DFT results

| compound | symmetry | system | functional | remark | mean density of states in a window of roughly ±0.2 eV centred on EF [states/eV per atom] |
|---|---|---|---|---|---|
| NbPtSe4 | P2/m | at 8 GPa | GFN1-xTB (tight binding) | doubtful: it relaxed to a cell whose proportions differ from the given one's by over 8% | 1.053 |